Crystal	Case	Functional	¹⁷O hyperfine coupling (Axx + Ayy + Azz)/3 [MHz]	¹⁷O anisotropic HFCC A_aniso (A∥ = A_iso + 2A_aniso) [MHz]	¹⁷O quadrupolar coupling constant CQ [MHz]	Local spin population from Voronoi analysis [electrons]
monoclinic hafnia	substitutional Ag on the Hf site (Ag(Hf)), charge 0, spin 1/2, about C1 symmetry, nucleus: O with 3 Hf at 2.07 to 2.15 Å, 2.68 Å from the atom with the most spin	DD-PBE0 on HSE06 geometries	-3.93	-4.44	1.09	0.024